Relaxed structures from a DFT study of As on Ge's site next to a vacancy of Ge in Ge (Fd-3m)

They can include metastable forms and reference structures, such as a clean host or a free molecule. Learned potentials proposed many of the starting structures, and made any amorphous part.

A periodic cell (AsGe214, charge -2, net moment 1 μB), relaxed in HSE06:
215
Lattice="-16.9712 0.0001 0 -0.0001 16.9732 0 0 0 -16.9735" pbc="T T T"
Ge -16.27 0.708 -16.266
Ge -10.608 0.708 -16.267
Ge -4.943 0.712 -16.268
Ge -13.448 3.549 -16.263
Ge -7.755 3.559 -16.274
Ge -2.116 3.569 -16.272
Ge -10.607 6.37 -16.267
Ge -4.836 6.467 -16.337
Ge -13.465 9.189 -16.269
Ge -7.761 9.196 -16.267
Ge -16.355 11.908 -16.315
Ge -10.611 12.018 -16.267
Ge -13.459 14.828 -16.27
Ge -7.773 14.846 -16.265
Ge -2.123 14.831 -16.265
Ge -16.331 6.435 -16.221
Ge -4.926 11.992 -16.206
Ge -0.932 8.056 -15.16
As -3.39 10.466 -14.998
Ge -12.027 2.127 -14.856
Ge -6.355 2.135 -14.855
Ge -0.713 2.136 -14.86
Ge -14.878 4.98 -14.872
Ge -9.179 4.963 -14.856
Ge -3.526 5.003 -14.862
Ge -12.033 7.784 -14.859
Ge -6.31 7.789 -14.879
Ge -9.19 10.604 -14.857
Ge -12.028 13.433 -14.852
Ge -0.717 13.385 -14.871
Ge -14.864 16.254 -14.854
Ge -9.19 16.267 -14.852
Ge -3.532 16.262 -14.856
Ge -14.885 10.601 -14.845
Ge -6.362 13.433 -14.839
Ge -2.05 6.466 -13.551
Ge -4.932 3.56 -13.456
Ge -7.75 6.388 -13.454
Ge -16.335 9.124 -13.525
Ge -4.922 9.256 -13.466
Ge -2.182 11.992 -13.461
Ge -13.446 0.707 -13.443
Ge -7.776 0.717 -13.442
Ge -2.12 0.712 -13.444
Ge -10.605 3.546 -13.444
Ge -16.27 3.555 -13.444
Ge -13.451 6.37 -13.443
Ge -10.611 9.193 -13.443
Ge -13.447 12.011 -13.449
Ge -7.79 12.028 -13.432
Ge -16.285 14.825 -13.45
Ge -10.614 14.854 -13.44
Ge -4.954 14.86 -13.434
Ge -0.726 4.997 -12.067
Ge -14.879 7.797 -12.05
Ge -3.509 7.789 -12.077
Ge -0.709 10.584 -12.072
Ge -14.859 2.129 -12.031
Ge -9.193 2.129 -12.026
Ge -3.533 2.135 -12.032
Ge -12.026 4.958 -12.032
Ge -6.354 4.959 -12.033
Ge -9.184 7.782 -12.034
Ge -12.028 10.607 -12.027
Ge -6.361 10.623 -12.027
Ge -14.856 13.429 -12.03
Ge -9.203 13.442 -12.019
Ge -3.549 13.433 -12.025
Ge -12.029 16.268 -12.025
Ge -6.366 16.276 -12.021
Ge -0.71 16.259 -12.033
Ge -16.269 0.706 -10.616
Ge -10.609 0.71 -10.611
Ge -4.946 0.717 -10.612
Ge -13.439 3.54 -10.614
Ge -7.773 3.545 -10.614
Ge -2.114 3.559 -10.632
Ge -16.267 6.369 -10.624
Ge -10.604 6.37 -10.617
Ge -4.934 6.388 -10.637
Ge -13.449 9.189 -10.622
Ge -7.773 9.196 -10.615
Ge -2.121 9.196 -10.627
Ge -16.285 12.01 -10.633
Ge -10.614 12.021 -10.607
Ge -4.955 12.028 -10.597
Ge -13.444 14.848 -10.611
Ge -2.124 14.846 -10.614
Ge -7.78 14.855 -10.607
Ge -12.024 2.125 -9.196
Ge -6.361 2.129 -9.194
Ge -0.712 2.127 -9.205
Ge -14.856 4.955 -9.2
Ge -9.19 4.956 -9.197
Ge -3.532 4.963 -9.208
Ge -12.024 7.783 -9.202
Ge -6.354 7.782 -9.203
Ge -0.71 7.782 -9.203
Ge -14.862 10.606 -9.205
Ge -9.193 10.609 -9.195
Ge -3.532 10.604 -9.198
Ge -12.03 13.434 -9.191
Ge -6.369 13.442 -9.185
Ge -0.71 13.429 -9.2
Ge -14.856 16.264 -9.195
Ge -9.196 16.268 -9.192
Ge -3.536 16.267 -9.197
Ge -13.439 0.706 -7.78
Ge -7.776 0.71 -7.778
Ge -2.121 0.708 -7.779
Ge -16.267 3.535 -7.784
Ge -10.606 3.539 -7.781
Ge -4.944 3.546 -7.782
Ge -13.436 6.367 -7.785
Ge -7.771 6.37 -7.783
Ge -2.121 6.37 -7.78
Ge -16.27 9.193 -7.78
Ge -10.609 9.193 -7.778
Ge -4.945 9.193 -7.776
Ge -13.447 12.017 -7.778
Ge -7.78 12.021 -7.773
Ge -2.121 12.018 -7.776
Ge -16.27 14.845 -7.778
Ge -10.61 14.849 -7.777
Ge -4.948 14.854 -7.774
Ge -14.853 2.119 -6.364
Ge -9.191 2.125 -6.362
Ge -3.532 2.127 -6.36
Ge -0.707 4.95 -6.366
Ge -12.021 4.952 -6.365
Ge -6.356 4.958 -6.361
Ge -14.851 7.777 -6.365
Ge -9.185 7.783 -6.363
Ge -3.529 7.783 -6.354
Ge -12.03 10.603 -6.357
Ge -6.361 10.607 -6.359
Ge -0.714 10.599 -6.354
Ge -14.861 13.428 -6.356
Ge -9.196 13.434 -6.357
Ge -3.536 13.433 -6.359
Ge -12.026 16.263 -6.361
Ge -6.363 16.268 -6.358
Ge -0.713 16.255 -6.356
Ge -10.602 6.367 -4.951
Ge -16.269 0.702 -4.946
Ge -10.607 0.706 -4.948
Ge -4.945 0.707 -4.941
Ge -13.437 3.536 -4.949
Ge -7.773 3.54 -4.948
Ge -2.125 3.549 -4.938
Ge -16.268 6.367 -4.949
Ge -4.945 6.37 -4.936
Ge -13.452 9.193 -4.935
Ge -7.765 9.189 -4.938
Ge -2.119 9.189 -4.922
Ge -16.274 12.013 -4.931
Ge -10.609 12.017 -4.939
Ge -4.939 12.011 -4.94
Ge -13.441 14.846 -4.945
Ge -7.776 14.848 -4.943
Ge -2.118 14.828 -4.928
Ge -12.023 2.119 -3.533
Ge -6.356 2.129 -3.527
Ge -0.707 2.125 -3.533
Ge -14.85 4.95 -3.536
Ge -9.187 4.955 -3.53
Ge -3.516 4.98 -3.509
Ge -12.021 7.777 -3.535
Ge -6.337 7.797 -3.508
Ge -0.701 7.761 -3.512
Ge -14.884 10.586 -3.503
Ge -9.182 10.606 -3.525
Ge -3.543 10.601 -3.502
Ge -12.031 13.428 -3.526
Ge -6.358 13.429 -3.531
Ge -0.73 13.39 -3.49
Ge -14.859 16.255 -3.527
Ge -9.193 16.264 -3.53
Ge -3.534 16.254 -3.523
Ge -13.44 0.702 -2.117
Ge -7.772 0.706 -2.117
Ge -2.122 0.708 -2.116
Ge -16.272 3.546 -2.114
Ge -10.603 3.535 -2.119
Ge -4.943 3.555 -2.116
Ge -13.438 6.367 -2.118
Ge -7.763 6.369 -2.119
Ge -2.166 6.435 -2.056
Ge -4.863 9.125 -2.052
Ge -16.329 9.212 -2.057
Ge -10.608 9.193 -2.116
Ge -13.456 12.013 -2.113
Ge -7.755 12.01 -2.101
Ge -16.273 14.829 -2.113
Ge -10.609 14.845 -2.116
Ge -4.938 14.825 -2.101
Ge -2.073 11.909 -2.033
Ge -14.853 2.125 -0.708
Ge -9.182 2.128 -0.703
Ge -3.528 2.136 -0.702
Ge -12.021 4.95 -0.708
Ge -6.32 4.998 -0.689
Ge -0.699 4.989 -0.716
Ge -14.875 7.762 -0.714
Ge -9.184 7.782 -0.705
Ge -12.033 10.599 -0.701
Ge -6.315 10.584 -0.706
Ge -14.897 13.39 -0.685
Ge -9.188 13.429 -0.705
Ge -3.517 13.385 -0.698
Ge -12.031 16.255 -0.702
Ge -6.355 16.259 -0.705
Ge -0.712 16.257 -0.703
Ge -3.228 8.056 -0.485
Ge -0.948 10.288 -0.469
